DFT results

monoclinic HfO2 (P21/c), In on Hf's site next to N on O's site, charge +1, spin 1/2, on the O site with 3 Hf at a mean 2.08 Å, about C1 symmetry, nucleus: Hf with 6 O at 2.05 to 2.24 Å and 1 N at 2.25 Å, 2.25 Å from the atom with the most spin by r2SCAN on HSE06 geometries (remark: the isotropic part lacks core polarization) => Hf-177 isotropic HFCC -18.9 MHz, ¹⁷⁷Hf anisotropic hyperfine parameter b (A∥ = a + 2b) -0.92 MHz